Calculated properties

compound	symmetry	theory	atomic volume [Å³/atom]
TaCu2	I4/mmm	HSEsol	13.6